{"compound": "LaCr4Al8", "space_group": "C2/m", "system": "Al-site Si (14-fold site), 1 in 16", "method": "mBEEF", "remark": "doubtful: it includes the strain energy of another functional's geometry", "substitution energy E_sub [eV]": 0.1}
{"compound": "hexagonal-diamond Ge", "space_group": "P63/mmc", "system": "substitutional Br atom, 1 in 48", "method": "r²SCAN", "substitution energy E_sub [eV]": 2.5}